{"formula": "α-cristobalite SiO2(101) with 4.9 single silanols per nm²", "case": "surface O atom (bonded to Si, and to Si of the adsorbate; 0.4 Å below the adsorbate-free surface's top heavy atom) beside the adsorbed product of the step O-SiMe3* + SiCl4 → O-SiCl3* + SiMe3Cl (earlier: SiMe3(NMe2) binds at O-H and loses NMe2 as HNMe2), coverage 0.61 per nm²", "xc": "r2SCAN+rVV10", "remark": "the product may have lower forms", "length of the O–Si bond [Å]": 1.63, "distance from surface O to the bonded Si atom of the adsorbate [Å]": 1.60}